At the r2SCAN+rVV10 level, Ba6Pd2Ga (space group Fmmm) shows a μ_Ga of 0.13 μ_B. According to r2SCAN+U, WO2 (tungsten dioxide) (space group P4_2/mnm, tetragonal) has a μ_W of 1.01 μ_B. According to r2SCAN+rVV10, Li2UCl6 (space group P-31c) has a μ_U of 1.88 μ_B. At the r2SCAN+rVV10 level, BaCoGa (space group P2_1/m, monoclinic) shows a μ_Ba of -0.05 μ_B and a μ_Co of 1.55 μ_B. At the r2SCAN+U level, GaCrSnO6 (space group P42nm) shows a μ_Cr of 1.15 μ_B. At the r2SCAN+rVV10 level, CrTiS4 (space group C2/m, monoclinic) shows a μ_Cr of 2.40 μ_B and a μ_Ti of 0.07 μ_B. At the r2SCAN+rVV10 level, TaSeS (space group P-3m1, trigonal) shows a μ_Ta of 0.34 μ_B and a μ_S of 0.04 μ_B. According to r2SCAN meta-GGA, A-site-ordered perovskite YCu3Mn4O12 (space group Im-3) has a μ_Cu of -0.61 μ_B, a μ_Mn of 2.71 μ_B and a μ_O of -0.05 μ_B.